AgYTe2 (P-421m, no. 113) | hybrid DFT (HSE06) | calculated band gap: 1.45 eV
Rh2YbP2 (I4/mmm, no. 139) | DFT (r2SCAN) | net moment: 0.00 μB per atom
Al3Ni2Yb (P6/mmm, no. 191) | the free ion's multiplets | free f ion's effective moment at 300 K: 4.5 μB
NaLi2Cu3N2 (C2) | DFT (r2SCAN) | volume: 13.8 Å³ per atom
Ta3Bi4Sr8SbO24 (P-1, no. 2) | DFT (r2SCAN) | mean electron mass: 0.51 electron masses
KB4N4 (P-6m2, no. 187) | DFT (r2SCAN) | density: 1.29 g/cm³ | energy above competing phases: 36 meV/atom | cohesive energy: 6.16 eV/atom | states at Fermi level: 0.10 per eV per atom
CdHgNa2 (Fm-3m, no. 225) | DFT (r2SCAN) | volume: 25.2 Å³ per atom
PtI2 (P21/c, no. 14) | r2SCAN+D4 | volume: 32.4 Å³ per atom